Relaxed structures from a DFT study of the ligand transfer F* + SiHCl(CH3)2 → Cl* + SiHF(CH3)2, which hands Cl to a top Y atom (originally bonded to 8 F) on YF3(010)

They can include metastable forms and reference structures, such as a clean host or a free molecule. Learned potentials proposed many of the starting structures, and made any amorphous part.

A slab (C2ClF108H7SiY36), relaxed in r2SCAN+rVV10 with the first 36 atoms held:
155
Lattice="13.0249 0 0 4.3416 12.7437 0 0 0 27.5" pbc="T T F"
F 1.567 1.014 6
F 5.909 1.014 6
F 10.25 1.014 6
F 4.946 4.2 6
F 9.287 4.2 6
F 13.629 4.2 6
F 5.909 7.386 6
F 10.25 7.386 6
F 14.592 7.386 6
F 4.946 10.572 6
F 9.287 10.572 6
F 13.629 10.572 6
F 3.89 0.137 7.216
F 8.231 0.137 7.216
F 12.573 0.137 7.216
F 2.623 3.323 7.216
F 6.965 3.323 7.216
F 11.306 3.323 7.216
F 3.889 6.509 7.216
F 8.231 6.509 7.216
F 12.573 6.509 7.216
F 6.965 9.695 7.216
F 11.306 9.695 7.216
F 15.648 9.695 7.216
Y 4.694 2.387 7.258
Y 9.035 2.386 7.258
Y 13.377 2.387 7.258
Y 6.161 5.572 7.258
Y 10.502 5.572 7.258
Y 14.844 5.572 7.258
Y 4.694 8.758 7.258
Y 9.035 8.758 7.258
Y 13.377 8.758 7.258
Y 6.161 11.944 7.258
Y 10.502 11.944 7.258
Y 14.844 11.944 7.258
F 1.623 1.06 8.57
F 5.961 1.057 8.569
F 10.302 1.056 8.57
F 4.895 4.247 8.574
F 9.236 4.244 8.572
F 13.578 4.245 8.572
F 5.962 7.429 8.571
F 10.299 7.426 8.577
F 14.639 7.426 8.577
F 4.897 10.61 8.572
F 9.234 10.615 8.57
F 13.574 10.613 8.572
F 3.827 2.147 9.394
F 8.158 2.143 9.384
F 12.503 2.142 9.385
F 2.692 5.332 9.401
F 7.041 5.331 9.393
F 11.378 5.329 9.393
F 3.819 8.507 9.394
F 8.161 8.513 9.386
F 12.493 8.51 9.392
F 7.034 11.702 9.384
F 11.37 11.695 9.388
F 15.719 11.694 9.382
Y 2.465 0.837 10.681
Y 6.802 0.833 10.676
Y 11.145 0.824 10.677
F 1.796 3.045 10.677
F 10.476 3.039 10.684
F 6.14 3.056 10.693
Y 4.049 4.03 10.694
Y 8.395 4.015 10.683
Y 12.744 4.015 10.687
F 4.728 6.234 10.697
F 9.068 6.235 10.7
F 13.393 6.232 10.697
Y 6.807 7.207 10.68
Y 11.141 7.199 10.697
Y 15.476 7.201 10.711
F 6.148 9.419 10.689
F 10.472 9.414 10.698
F 14.815 9.413 10.684
Y 4.05 10.384 10.681
Y 8.387 10.395 10.675
Y 12.73 10.386 10.684
F 4.719 12.601 10.679
F 9.053 12.612 10.681
F 13.399 12.597 10.673
F 8.171 2.127 11.962
F 12.506 2.126 11.962
F 3.816 2.159 11.984
F 2.692 5.328 11.999
F 7.049 5.341 11.984
F 11.366 5.306 11.971
F 3.829 8.512 11.976
F 8.199 8.504 11.969
F 12.496 8.5 11.974
F 7.024 11.701 11.968
F 11.367 11.708 11.969
F 15.712 11.683 11.965
F 10.301 1.03 12.788
F 1.627 1.053 12.795
F 5.956 1.071 12.789
F 9.223 4.236 12.799
F 13.597 4.217 12.801
F 4.898 4.264 12.814
F 14.652 7.442 12.827
F 5.998 7.451 12.803
F 4.892 10.61 12.797
F 9.202 10.646 12.785
F 13.569 10.597 12.792
F 10.342 7.411 12.895
F 8.218 0.134 14.146
F 12.572 0.112 14.133
Y 4.701 2.406 14.107
Y 9.027 2.352 14.097
Y 13.363 2.363 14.089
F 6.982 3.316 14.113
F 11.277 3.273 14.1
Y 10.548 5.489 14.11
Y 6.2 5.591 14.103
F 12.612 6.432 14.094
F 3.91 6.541 14.124
Y 13.317 8.741 14.121
Y 4.681 8.752 14.11
Y 9.021 8.801 14.096
F 6.966 9.698 14.135
F 11.263 9.751 14.083
Y 6.16 11.937 14.104
Y 14.842 11.914 14.103
Y 10.487 11.967 14.098
F 3.882 0.168 14.152
F 2.627 3.302 14.2
Y 14.847 5.57 14.192
F 8.298 6.53 14.202
F 15.657 9.713 14.166
F 1.535 0.991 15.38
F 5.912 1.039 15.373
F 10.248 0.985 15.363
F 13.518 4.136 15.356
F 5.055 4.206 15.393
F 9.296 4.151 15.367
F 5.923 7.386 15.377
F 14.532 7.447 15.383
F 4.965 10.562 15.376
F 9.254 10.617 15.352
F 13.596 10.563 15.356
Cl 10.487 7.471 15.993
F 2.765 5.249 16.317
H 2.674 2.326 16.879
H 4.409 2.553 17.241
C 3.392 2.769 17.575
Si 3.112 4.586 17.78
H 5.458 5.308 17.849
C 4.563 5.52 18.434
H 4.382 6.596 18.407
H 3.252 2.265 18.534
H 1.888 4.847 18.57
H 4.76 5.241 19.472

A slab (C2ClF108H7SiY36), relaxed in r2SCAN+rVV10 with the first 36 atoms held:
155
Lattice="13.0249 0 0 4.3416 12.7437 0 0 0 27.5" pbc="T T F"
F 1.567 1.014 6
F 5.909 1.014 6
F 10.25 1.014 6
F 4.946 4.2 6
F 9.287 4.2 6
F 13.629 4.2 6
F 5.909 7.386 6
F 10.25 7.386 6
F 14.592 7.386 6
F 4.946 10.572 6
F 9.287 10.572 6
F 13.629 10.572 6
F 3.89 0.137 7.216
F 8.231 0.137 7.216
F 12.573 0.137 7.216
F 2.623 3.323 7.216
F 6.965 3.323 7.216
F 11.306 3.323 7.216
F 3.889 6.509 7.216
F 8.231 6.509 7.216
F 12.573 6.509 7.216
F 6.965 9.695 7.216
F 11.306 9.695 7.216
F 15.648 9.695 7.216
Y 4.694 2.387 7.258
Y 9.035 2.386 7.258
Y 13.377 2.387 7.258
Y 6.161 5.572 7.258
Y 10.502 5.572 7.258
Y 14.844 5.572 7.258
Y 4.694 8.758 7.258
Y 9.035 8.758 7.258
Y 13.377 8.758 7.258
Y 6.161 11.944 7.258
Y 10.502 11.944 7.258
Y 14.844 11.944 7.258
F 1.624 1.059 8.569
F 5.963 1.059 8.567
F 10.298 1.054 8.571
F 4.896 4.247 8.571
F 9.233 4.246 8.574
F 13.576 4.244 8.568
F 5.963 7.429 8.574
F 10.298 7.429 8.578
F 14.636 7.428 8.575
F 4.897 10.612 8.572
F 9.235 10.612 8.575
F 13.574 10.611 8.574
F 3.833 2.145 9.392
F 8.16 2.146 9.387
F 12.499 2.134 9.38
F 2.696 5.336 9.391
F 7.037 5.332 9.405
F 11.377 5.332 9.386
F 3.818 8.51 9.388
F 8.162 8.513 9.399
F 12.493 8.508 9.398
F 7.035 11.7 9.387
F 11.373 11.696 9.386
F 15.719 11.695 9.382
Y 2.465 0.838 10.678
Y 6.804 0.837 10.67
Y 11.141 0.82 10.684
F 1.796 3.043 10.658
F 10.471 3.033 10.678
F 6.146 3.063 10.689
Y 4.056 4.03 10.684
Y 8.396 4.018 10.689
Y 12.733 4.003 10.672
F 4.73 6.235 10.698
F 9.063 6.237 10.699
F 13.393 6.223 10.703
Y 6.809 7.209 10.696
Y 11.134 7.2 10.702
Y 15.472 7.212 10.693
F 6.144 9.418 10.698
F 10.47 9.416 10.706
F 14.817 9.418 10.676
Y 4.05 10.389 10.678
Y 8.386 10.389 10.693
Y 12.728 10.381 10.692
F 4.713 12.602 10.681
F 9.052 12.612 10.688
F 13.396 12.596 10.68
F 11.342 5.287 11.948
F 8.169 2.133 11.972
F 12.497 2.117 11.964
F 3.812 2.169 11.98
F 2.685 5.331 11.97
F 7.068 5.349 12.012
F 3.837 8.508 11.964
F 8.187 8.502 12.001
F 12.488 8.491 11.979
F 7.01 11.707 11.965
F 11.361 11.715 11.959
F 15.699 11.677 11.968
F 10.299 1.029 12.799
F 1.624 1.062 12.794
F 5.96 1.097 12.779
F 9.227 4.225 12.811
F 13.601 4.181 12.767
F 4.909 4.272 12.806
F 5.99 7.434 12.829
F 14.664 7.477 12.811
F 4.868 10.617 12.795
F 9.179 10.649 12.809
F 13.561 10.574 12.805
F 10.321 7.406 12.902
F 12.656 6.37 13.942
F 11.255 9.783 14.039
F 8.227 0.132 14.141
F 12.568 0.114 14.14
F 3.876 0.178 14.143
Y 4.697 2.416 14.108
Y 9.031 2.352 14.11
Y 13.379 2.363 14.104
F 11.307 3.279 14.117
Y 10.566 5.487 14.094
Y 6.198 5.586 14.136
Y 14.83 5.566 14.085
F 3.865 6.516 14.138
Y 4.658 8.749 14.098
F 6.952 9.743 14.111
Y 6.15 11.941 14.096
Y 14.832 11.897 14.106
Y 10.495 11.987 14.074
F 2.63 3.323 14.18
F 6.98 3.337 14.159
Y 13.267 8.704 14.151
Y 9.017 8.814 14.167
F 15.641 9.689 14.188
F 8.331 6.531 14.294
F 13.595 4.181 15.346
F 1.549 0.991 15.381
F 5.913 1.05 15.361
F 10.246 0.976 15.369
F 9.33 4.149 15.377
F 4.971 4.226 15.381
F 14.509 7.344 15.38
F 5.833 7.372 15.393
F 13.582 10.539 15.364
F 4.93 10.554 15.37
F 9.323 10.68 15.382
Cl 10.869 7.508 15.904
F 8.062 8.568 16.308
H 7.761 11.53 17.099
H 6.156 10.778 17.308
C 7.165 10.854 17.717
Si 7.969 9.195 17.828
H 5.998 7.827 18.327
H 9.37 9.288 18.293
H 7.09 11.299 18.712
H 7.484 6.975 18.766
C 6.988 7.948 18.772
H 6.86 8.255 19.812
